Simulation summary

Compound	Symmetry	System	Method	Remark	γ_surf [J m-2]
Ag5Mg2Zn5(11-2)	C2/m	-	r2SCAN+rVV10	perhaps lowered by a distortion	1.21
Hg2CdS3	Cmc21	(110) surface	r2SCAN+rVV10	-	0.37
InAsTe3	P21/m	(001) surface	r2SCAN+rVV10	-	0.17
BiFO3Zr(10-1)	P-1	-	r2SCAN+rVV10	-	0.78
ReTa2Tc(211)	Fm-3m	-	DFT-r2SCAN	-	3.55
Ag8F28NiSc4Zn3(10-1)	P-1	-	DFT-r2SCAN	-	0.49
Cs12Hg11Sb12Se36Sr(11-1)	Cm	-	DFT-r2SCAN	-	0.14
Ag8Hg4CoGe3O16	C2	(100) surface	DFT-r2SCAN	perhaps lowered by a distortion	0.57
NdLuO3	Pnma	(110) surface	DFT-r2SCAN	-	1.54
PdSi24Ta11(20-1)	C2	-	DFT-r2SCAN	-	2.01
NdMgCu4	F-43m	(211) surface	DFT-r2SCAN	-	1.37
OY3Zr(100)	Pm-3m	-	r2SCAN+rVV10	-	1.27
ordered InTe0.5Se0.5(0001)	P-6m2	-	DFT-r2SCAN	-	0.03
CuEr2Ga(111)	P4/mmm	-	DFT-r2SCAN	-	1.34
Cs3Bi2I6Cl3	P-3m1	(10-11) surface	r2SCAN+rVV10	-	0.18
Ti4Nb3Mo2	P-1	(-211) surface	DFT-PBEsol	-	2.27